formula, case, theory, remark, "energy of the transition state less that on the clean surface, both relative to the gas [eV]"
reaction Ru(CH2CHCH2)2(cod)* + O* → Ru(CH2CHCH2)(cod)* + CH2CHCH2O* on Ru(0001) precovered with 7.5 O per nm², "1.59 nm² cell, cod: 1,5-cyclooctadiene", RPBE//rev-vdW-DF2, "the barrier may be too high, as the path starts above the reactants' lowest state; only an estimate, as no saddle converged; the clean surface's cell may differ in width; the clean surface's value is doubtful", 0.95